Mo (space group Im-3m), under a constant hydrostatic pressure of 8 GPa, in tension along [111], other stresses relaxed, stress and strain counted from the hydrostatic state; r2SCAN meta-GGA; distance between the Mo-Mo neighbours that the load stretches most (at 0% tensile strain) 2.704 Å; distance between the Mo-Mo neighbours that the load stretches most (at 1% tensile strain) 2.731 Å; distance between the Mo-Mo neighbours that the load stretches most (at 2.5% tensile strain) 2.771 Å; distance between the Mo-Mo neighbours that the load stretches most (at 5% tensile strain) 2.839 Å; distance between the Mo-Mo neighbours that the load stretches most (at 7.5% tensile strain) 2.907 Å; distance between the Mo-Mo neighbours that the load stretches most (at 10% tensile strain) 2.974 Å